Simulation summary

When the reaction O-H* + MoCp2H2 → O-MoH(C5H5)2* + H2 (MoCp2H2 = bis(cyclopentadienyl)dihydridomolybdenum) at a full inhibitor layer of bis(dimethylamino)dimethylsilane (bound by SiMe2(NMe2)2 + H* → SiC4H12N* + C2H7N; 2.1 per nm²) on amorphous SiO2 with 4.1 OH/nm² (1.45 nm² cell, gas at 10 Pa) is calculated with transition-state theory on HSE06-D3(BJ)//r2SCAN+rVV10 (remark: not checked against measurements; a spectator ligand has slipped on or left its metal; an unconfirmed saddle; one patch of a glass that a learned potential made; the separated products may be too high; the slab has a lower form; with estimated vibrations), the lg(r_net / s⁻¹) per site, competing pathways excluded, T = 150 °C is -28.9, the lg(r_net / s⁻¹) per site, competing pathways excluded, T = 250 °C is -23.5 and the lg(r_net / s⁻¹) per site, competing pathways excluded, T = 350 °C is -19.7.